Ti2SeS in Imm2, (100)-oriented surface, 9.9 Å thick film / GGA-PBEsol / surface energy 1.7 J/m2
Zn4S2SeTe in Cm / GGA-PBE / mean electron mass 0.12 m_e
Al8Te2Se3S3 in Cm, sheet, N = 2 layers / DFT-LDA (remark: doubtful) / ionization energy 5.4 eV
WTiGe2 in Pmm2, Ga at the Ge position (Ga_Ge) (next to 6 Ge, 2 Ti and 4 W), with 12.5% gallium / r²SCAN / density of states within about 0.4 eV of the Fermi level 0.437 states/eV per atom